Computed values

Si2H6* dissociation to SiH3SiH2* and H* on CH3CH(CH3)O-precovered (4.4 nm⁻²), Si-terminated C54-TiSi2(111), A = 1.36 nm² by harmonic transition-state theory on r2SCAN+rVV10//rev-vdW-DF2 (remark: the same calculation in rev-vdW-DF2 missed its lab check on clean surfaces' barriers; the surface itself rearranges; the layer rearranges into a higher form than its reference, and a lower one may exist; an adsorbed state may be short-lived; the layer has a lower arrangement that the search missed; counts from the reactant's rearranged layer; the top may be too high, as its layer is in a higher form than the reactant's; the search may have missed a lower arrangement of the layer; the barrier may be far too high, as the top wasn't joined to the reactant; no saddle, as the path falls straight to the products; further bonds break past the saddle) → log10 of the backward rate constant in s⁻¹ (300 °C, per site at unit coverages) 8.5
breaking of the O–Si bond of surface-bound SiO, giving O* and Si*, on Mo(110) predosed to 16.9 Si per nm², A = 1.12 nm² by harmonic transition-state theory on r2SCAN+rVV10//rev-vdW-DF2 (remark: the same calculation in rev-vdW-DF2 missed its lab check on clean surfaces' barriers; the surface itself rearranges; the layer rearranges into a higher form than its reference, and a lower one may exist; the barrier may be too high, as the path starts above the reactants' lowest state) → log10 of the backward rate constant in s⁻¹ (300 °C, per site at unit coverages) 5.7